Compound & Space group & Case & Method & Remark & Calculated E$_{gap}$ [eV] & measured \\
\hline
Mn$_3$RhTi$_4$ & P4/mmm & -4.5% uniaxial strain along [110], other dimensions held & r2SCAN-L & - & 0.00 & - \\
Cd2Al2SiGeO8F2 & C2, no. 5 & -2.4% strain applied along the [010] axis & DSH & - & 6.32 & - \\
MgSi2 & P42/mnm & - & rev-vdW-DF2 & - & 0.00 & - \\
NbNi$_2$ & Fd-3m & +1.6% biaxial strain in the (001) plane & LDA+SOC & - & 0.00 & - \\
RbKTiCl6 & I-4 & - & LDA & - & 1.98 & - \\
CoNi$_2$Si & F-43m & - & HSE06 & - & 0.00 & - \\
Co$_2$Cr & Cmcm & +2% biaxial strain in the (001) plane & HSE06 & - & 0.00 & - \\
AuMn$_5$ & P-62m & - & HSE06 & - & 0.00 & - \\
AgCu$_2$I$_4$ & P-42m & - & HSE06 & - & 0.00 & - \\
Pb$_3$S$_4$Sn & C2/c & - & SOGGA & - & 0.00 & - \\
MgMoF6 & P-31c & - & HSE06 & - & 2.22 & - \\
ordered Hf$_{0.5}$Zr$_{0.5}$Se$_{1.75}$Te$_{0.25}$ & Cm & - & r2SCAN+D3(BJ) & doubtful: the gap is so narrow that the bands may be crossed or inverted & 0.10 & - \\
stannite Cu2HgSiTe4 & I-42m & at 2 GPa & r2SCAN0 & doubtful: the k-points may have missed a band edge, or a crossing of bands & 1.72 & - \\
AsCoS & P2$_1$3 & - & GW (G0W0@PBE) & - & 1.38 & AsCoS (cobaltite, Pca21): band gap = 0.75 eV (298 K) \\
Cu$_3$Ge & Pm-3m & at 9 GPa & PBEsol & - & 0.00 & - \\
CoO$_6$P$_2$ & P-31m & - & PBEsol & not the ground state; doubtful: the gap is so narrow that the bands may be crossed or inverted & 0.14 & - \\